First-principles data

Cu1 F4 Ga1 (R3̄m) by PBEsol -> maximum atom-resolved spin moment 0.101 Bohr magnetons
CdCl2-type NiCl2 (R-3m), +2% biaxial strain in the (0001) plane by HSE06 -> maximum atom-resolved spin moment 1.644 Bohr magnetons; vs expt.: unstrained NiCl2 (CdCl2 type, R-3m): ordered moment 2.11 μB (for Ni)